Calculated properties

At the r2SCAN+rVV10 level, CsNaLu2Te4 (P6_3/mmc) shows a heat of formation of -1.53 eV/atom.

At the HSE level, CaMg2P2 (P-3m1) shows a net magnetization of 0.00 Bohr magnetons per atom.

At the r²SCAN level, NaLaO(SO4) (P2_1/c) shows a V/N of 13.2 Å3/atom.

According to the Bethe-Salpeter equation (on r2SCAN's bands, from G0W0's gap), Be3WN4 (P63mc) (gap: G0W0) has a calculated first bright exciton energy (based on the G0W0 gap) of 4.45 eV.

According to r²SCAN, Ni11CuIn2AlTe2 (I4mm) has a heat of formation of -0.15 eV/atom.

At the r2SCAN+U level, FeGa3O6 (P-1) shows a heat of formation of -2.02 eV/atom.

At the r²SCAN level, Nb2SiSe2 (P6_3/mmc) shows a V/N of 20.0 Å3/atom.

According to r2SCAN+rVV10, SrLa2Ga5 (R-3m) has a net magnetization of 0.00 Bohr magnetons per atom.

According to r²SCAN, Ca8La8Pd48C (P4/mmm) (nonmagnetic calculation) has a crystal density of 9.49 g/cc, a cohesive energy per atom of 4.55 eV/atom and a total density of states (TDOS) at EF of 0.376 per eV per atom.

According to r²SCAN, Ba5Sr12ZnFe12N24 (P1) has a calculated band gap Eg of 0.65 eV.

According to r²SCAN, ThMgSbN (P63mc) has an incompressibility of 92 GPa.

According to HSE, Na2Sn(OH)6 (R-3) has a calculated band gap Eg of 5.45 eV.

At the r²SCAN level, the (100) face of V4Mo3Tc (I4/mmm) shows an electron work function of 4.64 eV.

According to HSE, kyawthuite (bismuth antimonate) (C2/c) has a calculated smallest valence-to-conduction band separation at the same k-point of 4.39 eV, a bandgap calculated with spin–orbit coupling (SOC) of 4.07 eV, a crystal density of 8.25 g/cc and an energy relative to competing phases of -67 meV per atom.

At the r²SCAN level, the (102) face of SrCaPd (Pnma) shows an electron work function of 2.70 eV.

At the r2SCAN+rVV10 level, CsMgHfF7 (Cmcm) shows a V/N of 14.5 Å3/atom.